Within GGA-PBEsol, gamma-vanadium dihydride [No. 225] is found to have a calculated density of 4.868 g cm⁻³, a mean nearest-neighbour (NN) spacing of 1.804 Å, a lattice constant a of 4.165 Å and a mean distance between the vanadium site and the 8 closest atoms of 1.804 Å. When it is measured, the density is 4.55 g/cm³ and a = 4.271 Å (fcc).

Within GGA-PBE, tetragonal HfTiCO [No. 123] is found to have an average volume per atom of 11.0 Å³/atom.

cubic AgCdSb [No. 216] (on the lattice of MgAgSb) was studied in GGA-PBEsol, where its mean nearest-neighbour (NN) spacing equals 2.802 Å and its mean distance between the cadmium site and the 4 closest atoms equals 2.802 Å.

Within PBEsol+D3, GaBP2 [P3m1] (+1% biaxial strain in the (0001) plane) is found to have an average volume per atom of 15.9 Å³/atom.

Within GGA-PBE, cubic Li8SeO3 [No. 221] is found to have an average ε∞ of 3.467, an orientationally averaged refractive index in the long-wavelength limit of 1.862 and an optical anisotropy Δn (ne − no) of 0.000.

CuAl [P3m1] was studied in GGA-PBEsol, where its intrinsic resistivity at 300 K equals 8.0 μΩ-cm. Experiment gives CuAl (body-centered orthorhombic) a resistivity of 11.4 μΩ cm.

Within PET-OMAD-S (machine-learned potential), tetragonal Li4K4TeS3 [No. 107] is found to have a G_VRH of 15.77 GPa, a Young's modulus (Voigt–Reuss–Hill average) of 39.07 GPa, an ω_max(Γ) of the simulation cell of 414.6 cm^-1, a mixing energy relative to KLiTe and KLiS in the P4/nmm structure of 27.42 meV/atom, a ν (Hill average) of 0.239 and a polycrystalline longitudinal sound velocity of 4.341 km s⁻¹.

Within LDA, trigonal NbTaCN [No. 156] is found to have an enthalpy of formation of -0.63 eV atom⁻¹.